First-principles data

Ge₄Si₃Sn (space group #42); GFN1-xTB (tight binding); formation energy referenced to the Pmma phases of SnGe and SiGe: -5.580 meV/atom